| compound | case | theory | monoclinic cell angle [degrees] | crystal volume per cation-sublattice site [Å3] |
|---|---|---|---|---|
| monoclinic HfO2, space group P21/c, with Al on 6.25% and P on 6.25% of cation sites | zero pressure, one Hf28Al2P2O64 SQS | r2SCAN+rVV10 | 100.4 | 34.16 |
| monoclinic (P21/c) Hf0.5Zr0.5O2 with Sn on 18.8% of the cation sites | stress-free, one quasi-random Hf13Zr13Sn6O64 cell | r2SCAN+rVV10 | 98.4 | 34.84 |
| HfO2:Si (6.25 cat%) in the monoclinic P21/c phase | zero pressure, one Hf30Si2O64 SQS | r2SCAN+rVV10 | 99.5 | 34.14 |
| O-deficient, Er-doped monoclinic Hf0.5Zr0.5O2 (P21/c), 18.8% of cation sites holding Er and 4.69% of O sites empty for charge neutrality | zero pressure, one Hf13Zr13Er6O61 SQS | r2SCAN+rVV10 | 98.6 | 35.53 |